DFT results

formula, symmetry, system, method, remark, surface energy [J/m2], experimental value
CrB-type calcium monosilicide(001) surface, -, 7.7 Å thick, revPBE+D3(BJ), doubtful: it includes the strain energy of another functional's geometry, 1.24, -
TaTiSi₂(112̄0) surface, P6̄m2, 7.3 Å thick, MS2, doubtful: it includes the strain energy of another functional's geometry, 2.16, -
C16 FeZr₂(101) surface, -, 6.3 Å thick, PET-OMat-S (machine-learned potential), -, 1.64, -
CdMgF₄(100) surface, Cmmm, 13.9 Å thick, GGA-PBEsol, -, 0.62, -
rock-salt ScP, Fm-3m, "(110) surface, 7.4 Å film", PET-OMat-S (machine-learned potential), -, 1.47, -
WMo3, R-3m, "(0001) surface, 3.6 Å film", MACE-MPA-0 (machine-learned potential), -, 3.09, -
MoSi2-type Al₂Fe(100) surface, I4/mmm, 8.9 Å thick, MEAM (force field), -, 1.52, -
Ti₂CO(101̄0) surface, R3̄m, 3.5 Å thick, GGA-PBEsol, -, 2.63, -
NiAs-type nickel bismuthide(101̄0) surface, P6₃/mmc, 14.2 Å thick, LDA, doubtful: it includes the strain energy of another functional's geometry, 1.07, -
Al3PAs2, P3m1, "(11-20) surface, 8.0 Å film", SevenNet-l3i5 (machine-learned potential), -, 0.73, -
InScN₂(110) surface, P4/mmm, 11.4 Å thick, PET-OMAD-S (machine-learned potential), -, 1.04, -
In, P63/mmc, "(0001) surface, 13.6 Å film", GGA-PBEsol, -, 0.45, In (I4/mmm): mean surface energy = 0.63 J/m² (generally measured just below melting point)
rock-salt TiC, Fm-3m, "(001) surface, 17.2 Å film", GGA-PBEsol, -, 1.87, TiC (Fm-3m): mean surface energy = 1.19 J/m² (face)
Al₃P₂As(010) surface, Imm2, 5.9 Å thick, CHGNet 0.3.0 (machine-learned potential), -, 0.57, -
SnNi₃(0001) surface, P6₃/mmc, 8.4 Å thick, GGA-PBEsol, -, 1.67, -
C54 TiSi2, Fddd, "(001) surface, 4.3 Å film", GGA-PBE, doubtful: it includes the strain energy of another functional's geometry, 1.82, -
beta-Sn, I41/amd, "(110) surface, 10.5 Å film", WC, doubtful: it includes the strain energy of another functional's geometry, 0.63, Sn (I41/amd): mean surface energy = 0.68 J/m² (polycrystal)
Al₄PAsSb₂(010) surface, Cm, 6.2 Å thick, GGA-PBEsol, -, 0.70, -
WGeSi(110) surface, I4mm, 11.6 Å thick, optB88-vdW, -, 2.05, -
titanium monophosphide(112̄0) surface, P6₃/mmc, 8.6 Å thick, PET-MAD-S 1.6 (machine-learned potential), -, 1.78, -
calcia(001) surface, -, 14.5 Å thick, GGA-PBE, -, 0.64, "CaO (Fm-3m): mean surface energy = 1.31 J/m² (298 K, surface enthalpy)"
SnTiO₄(100) surface, I4̄m2, 3.9 Å thick, AM05, -, 0.57, -
zinc-blende tantalum monocarbide(110) surface, -, 3.4 Å thick, r²SCAN, -, 2.56, TaC (phase not stated): mean surface energy = 1.29 J/m² (1373 K)
half-Heusler LuPtBi, F-43m, "(110) surface, 4.7 Å film", GGA-PBE, -, 0.93, -
Al₄CuRu(112̄0) surface, R3̄m, 6.1 Å thick, GGA-PBE, doubtful: it includes the strain energy of another functional's geometry, 1.47, -
HfTiN2, P-6m2, "(11-20) surface, 7.5 Å film", PET-MAD-S 1.6 (machine-learned potential), -, 2.80, -
hexagonal rubidium antimonide(0001) surface, -, 22.3 Å thick, PW91, doubtful: it includes the strain energy of another functional's geometry, 0.22, -
cubic palladium diselenide(001) surface, -, 9.4 Å thick, optB86b-vdW, doubtful: it includes the strain energy of another functional's geometry, 0.53, -
In₃Pd₂(101̄0) surface, P3̄m1, 8.0 Å thick, GGA-PBE, -, 0.97, -
B3 zinc(II) oxide(110) surface, -, 6.5 Å thick, PBE+D4, doubtful: it includes the strain energy of another functional's geometry, 1.12, -
CuAl(110) surface, P4/mmm, 11.8 Å thick, LDA, doubtful: it includes the strain energy of another functional's geometry, 1.37, -
Al₂NiCo(110) surface, Pmm2, 4.3 Å thick, PET-OMat-S (machine-learned potential), -, 1.30, -